trigonal MgIr₂O₆ (P-31m) | DFT-r2SCAN | modulus of elasticity in shear 64 GPa | Young modulus 165 GPa
orthorhombic HfCuGe (Pnma) | DFT-PBEsol | magnetic moment 0.00 μB/atom
monoclinic La₃O₃Se (C2/m), (001) slab | DFT-r2SCAN | surface energy σ 0.41 J m⁻²
orthorhombic Ag₄Bi₂O₅ (Pnna) | DFT-r2SCAN | ΔH_f -0.67 eV per atom